| compound | symmetry | theory | me* [m_0] |
|---|---|---|---|
| LiSrLaTi3O9 | P3m1 | DFT-PBE | 0.98 |